[PBEsol] Ag at the Σ11(113)[1-10] STGB in bcc Mo, 1.01 at/nm² of solute (remark: the same calculation in r2SCAN missed its lab check): ΔE_seg of the lowest-energy segregation site vs. the most stable bulk Mo site (negative = favourable) = -1.32 eV